A surface Cu atom (bonded to 12 Cu, and to N of the adsorbate; 1.7 Å below the adsorbate-free surface's top heavy atom) beside adsorbed atomic N on uncovered (100) face of copper (0.99 nm⁻² coverage) was studied in r2SCAN+rVV10, where its shortest Cu–Cu bond length equals 2.52 Å, its maximum bond distance r_max(Cu–Cu) equals 2.60 Å and its Cu–N bond length to the adsorbate equals 2.19 Å.